Simulation summary

| Formula | Space group | System | Theory | Remark | Result | experimental value |
|---|---|---|---|---|---|---|
| chalcopyrite zinc silicon arsenide | - | nickel on the zinc site, 1 in 8 | PBEsol | - | substitution energy E_sub 0.92 eV | - |
| 15R-zinc sulfide | - | (112̄0) surface, 7.6 Å film | PBEsol | - | conduction band minimum below the vacuum level 3.52 eV | ZnS (zincblende, F-43m): electron affinity 3.9 eV |
| TaW₄Mo | P3̄m1 | neutral missing tungsten atom (next to 3 Ta and 5 W), 36-atom cell | r2SCAN | - | density of electronic states g(E) within roughly 0.4 eV on either side of the Fermi level 0.453 states/eV per atom | - |
| In₄Al₂P₅Sb | P1 | tin on the phosphorus site (site 4 of 5), 1 in 10 | r2SCAN | - | length of lattice vector a 4.182 angstrom; lattice parameter b 7.197 angstrom; lattice parameter c 11.15 angstrom; average distance from the impurity site to the 4 nearest atoms 2.712 angstrom; atomic volume change ΔΩ/Ω_0 2.792 % | - |
| MnPd14Ga | P4/mmm | Cd substituting for Pd (site 2 of 5), 1 in 28 | PBEsol | - | length of lattice vector a 5.511 angstrom; lattice parameter c 7.666 angstrom; average distance from the impurity site to the 12 nearest atoms 2.779 angstrom; atomic volume change ΔΩ/Ω_0 0.790 % | - |
| TiVO₃ | R3c | - | RPA@r2SCAN | not the ground state | formation energy -2.78 eV atom⁻¹ | - |
| Sc₃Si | Pnma | neutral missing scandium atom (12-fold site), 32-atom cell | PBEsol | - | density of electronic states g(E) within roughly 0.4 eV on either side of the Fermi level 1.312 states/eV per atom | - |
| LaPdGa2Si | Imm2 | (100) surface, 6.3 Å film | HSE06 | - | calculated band gap E_g 0.00 eV | - |